Computed values

trigonal Ge₂Ga₂S₅ (space group #164) by PET-OMat-S (machine-learned potential) (remark: doubtful: it includes the strain energy of another functional's geometry) => E_f -0.37 eV/atom
orthorhombic SnSiO₄ (space group #18) by PBEsol => E_f -2.14 eV/atom